Formula & System & Functional & Remark & Adsorption energy E$_{ads}$ before reaction (negative = exothermic) [eV] & E$_{rxn}$ (product minus isolated reactants) [eV] \\
\hline
F-covered Si(110) with one adatom bound to each topmost Si & etch step (*Si)(*SiF)2SiF + HF(g) → (*Si)(*SiF)SiF2 + *SiHF (HF breaking the Si-Si chain bond), cell area 1.25 nm² & HSE06-D3(BJ)//r²SCAN+rVV10 with a ωB97M-V cluster correction & not checked against measurements & -0.22 & -0.33 \\